Calculated properties

intermetallic Ba6Ag5Ga (space group C2/m, #12), Va_{Ag}× (site 3 of 3), calculated in a cell of 24 atoms; rev-vdW-DF2; density of states within about 0.4 eV of the Fermi level 0.790 states/eV per atom
lanthanum rhodium silicide LaRhSi2 (space group Cmcm, #63); GGA-PBEsol; bulk modulus 126 GPa
tantalum nickel silicide TaNiSi (space group P-62m, #189), (10-10) facet, t_film = 21.2 Å; r²SCAN; surface energy 2.9 J/m2
IrGeP (space group Pmn21); GGA-PBEsol; formation energy -0.5 eV/atom